Computed values

bare α-Al2O3(0001), I atom (bonded to Ti, and to Al of the surface; I-Ti 3.14 Å, I-surface Al 2.61 Å; one of 2 alike) of intact adsorbed TiI4, coverage 0.73 per nm² by PBEsol ΔSCF on r2SCAN+rVV10 geometries (remark: not checked against measurements; partly dissociated, with a bond stretched by over 18%; at best metastable, as a reacted form is lower) => core-level I 3d5/2 binding-energy shift (relative to I bonded to Ti in gaseous titanium tetraiodide) -1.64 eV